Compound; Case; Functional; Remark; Result
C at the Cu(111)/Mo(110) coincidence interface; substituting for Cu on the interface plane, one solute atom per 1.11 nm², matched at 10:8 surface cells, rotated by 5.3°, Mo strained by 0.3% and -1.7%; DFT-r2SCAN; "not checked against measurements; an idealized interface, with no sites tried inside the Mo; the solute relaxes over 1 Å off that site"; solute segregation energy, referenced to an interstitial site in bulk Cu (negative values favour segregation) -1.10 eV
grain-boundary H in fcc Cu, S11 (332)[1-10] symmetric tilt boundary; one solute per 1.20 nm² of boundary area; DFT-PBEsol; the same calculation in r2SCAN missed its lab check; segregation energy at the most stable site, relative to an interstitial site in bulk Cu (negative = favorable segregation) -0.11 eV
boron at the coincidence-lattice interface of copper (111) with the tantalum-terminated (0001) face of WC-type TaN; 0.66 nm² of interface per solute atom, surface cell ratio 4:3, relative rotation 30°, residual TaN strain -0.6% / -0.6%; DFT-r2SCAN; "not checked against measurements; an idealized interface, with no sites tried inside the TaN"; segregation energy at the most stable site, relative to an interstitial site in bulk Cu (negative = favorable segregation) -1.47 eV